{"formula": "NbW", "sg": "Cmmm", "xc": "r2SCAN", "shear modulus G [GPa]": 76.6, "E [GPa]": 208, "transverse contraction ratio": 0.36, "ρ [g/cm3]": 13.7, "modulus of hydrostatic compression [GPa]": 244, "universal elastic anisotropy (A_U)": 0.46}
{"formula": "O8P2PtSr", "sg": "C2/c", "xc": "r2SCAN", "shear modulus G [GPa]": 44.8, "E [GPa]": 114, "transverse contraction ratio": 0.27, "ρ [g/cm3]": 5.11, "modulus of hydrostatic compression [GPa]": 73.6, "universal elastic anisotropy (A_U)": 0.90}
{"formula": "Ni2SbSn", "sg": "Pmmn", "xc": "r2SCAN", "shear modulus G [GPa]": 60.0, "E [GPa]": 156, "transverse contraction ratio": 0.30, "ρ [g/cm3]": 8.74, "modulus of hydrostatic compression [GPa]": 128, "universal elastic anisotropy (A_U)": 0.34}
{"formula": "Ca5In4Sn", "sg": "P4/mmm", "xc": "r2SCAN", "shear modulus G [GPa]": 21.5, "E [GPa]": 54.3, "transverse contraction ratio": 0.26, "ρ [g/cm3]": 4.57, "modulus of hydrostatic compression [GPa]": 38.3, "universal elastic anisotropy (A_U)": 2.7}
{"formula": "HgBeSe2", "sg": "P-4m2", "xc": "r2SCAN", "shear modulus G [GPa]": 26.3, "E [GPa]": 69.3, "transverse contraction ratio": 0.32, "ρ [g/cm3]": 6.73, "modulus of hydrostatic compression [GPa]": 62.4, "universal elastic anisotropy (A_U)": 0.47}
{"formula": "AlIn2", "sg": "I4/mcm", "xc": "r2SCAN", "shear modulus G [GPa]": 8.7, "E [GPa]": 24.6, "transverse contraction ratio": 0.42, "ρ [g/cm3]": 6.08, "modulus of hydrostatic compression [GPa]": 50.4, "universal elastic anisotropy (A_U)": 0.29}
{"formula": "HfTi3Si4", "sg": "Pm", "xc": "r2SCAN", "shear modulus G [GPa]": 104, "E [GPa]": 254, "transverse contraction ratio": 0.23, "ρ [g/cm3]": 5.88, "modulus of hydrostatic compression [GPa]": 155, "universal elastic anisotropy (A_U)": 0.35}
{"formula": "plutonium monosulfide", "sg": "R-3m", "xc": "r2SCAN", "shear modulus G [GPa]": 55.7, "E [GPa]": 135, "transverse contraction ratio": 0.21, "ρ [g/cm3]": 10.3, "modulus of hydrostatic compression [GPa]": 75.9, "universal elastic anisotropy (A_U)": 2.4, "lab value": "PuS (Fm-3m): density = 10.6 g/cm³ (100% theoretical density), bulk modulus = 119 GPa"}
{"formula": "Ga3PtSr", "sg": "Cmcm", "xc": "r2SCAN", "shear modulus G [GPa]": 41.8, "E [GPa]": 107, "transverse contraction ratio": 0.28, "ρ [g/cm3]": 8.12, "modulus of hydrostatic compression [GPa]": 79.2, "universal elastic anisotropy (A_U)": 0.36}
{"formula": "Cu2In3Y2", "sg": "C2/m", "xc": "r2SCAN", "shear modulus G [GPa]": 42.2, "E [GPa]": 107, "transverse contraction ratio": 0.27, "ρ [g/cm3]": 7.21, "modulus of hydrostatic compression [GPa]": 79.2, "universal elastic anisotropy (A_U)": 0.36}
{"formula": "Ca6Cu3N5", "sg": "P42mc", "xc": "r2SCAN", "shear modulus G [GPa]": 35.3, "E [GPa]": 92.3, "transverse contraction ratio": 0.31, "ρ [g/cm3]": 3.60, "modulus of hydrostatic compression [GPa]": 79.8, "universal elastic anisotropy (A_U)": 0.65}
{"formula": "AlCoRhZr", "sg": "F-43m", "xc": "r2SCAN", "shear modulus G [GPa]": 82.1, "E [GPa]": 213, "transverse contraction ratio": 0.29, "ρ [g/cm3]": 7.78, "modulus of hydrostatic compression [GPa]": 173, "universal elastic anisotropy (A_U)": 0.11}